| Formula | Case | Functional | Remark | E(layer 4, under a dimer row) − E(layer 9) [eV] |
|---|---|---|---|---|
| clean diamond(001)-2×1 | neutral Si atom on C's site, slab model with a 1.01 nm² lateral cell | rev-vdW-DF2//r2SCAN+rVV10 | r2SCAN+rVV10 missed its lab check; a structure isn't fully relaxed; its electronic state is in doubt | 1.44 |